* ordered Sr$_{0.25}$Ca$_{0.75}$Zn$_{2}$ (Cm), neutral missing Zn atom (site 2 of 4), calculated in a cell of 36 atoms: DFT-r2SCAN average outward movement of the atoms coordinating the defect site 0.041 angstrom, maximum displacement of a host atom from its unrelaxed position 0.074 angstrom